Computed values

Within r2SCAN ΔSCF on r2SCAN+rVV10 geometries, a W atom (in C12H31N4W; bonded to 4 N, and to O of the surface) of reacted W(NtBu)2(NMe2)2 (turned into C12H31N4W (with H from the slab, on O)) on α-quartz SiO2(0001) with 9.7 geminal silanols per nm² (coverage 0.70 per nm²) (remark: not checked against measurements; other products may be lower; less sure for a transition metal in a compound) is found to have a core-level W 4f7/2 binding-energy shift (relative to W bonded to 4 N in gaseous W(NtBu)2(NMe2)2) of 0.51 eV, an initial-state part of the W 4f7/2 shift (relative to W bonded to 4 N in gaseous W(NtBu)2(NMe2)2) of 1.10 eV and a final-state (screening) part of the W 4f7/2 shift (relative to W bonded to 4 N in gaseous W(NtBu)2(NMe2)2) of -0.59 eV.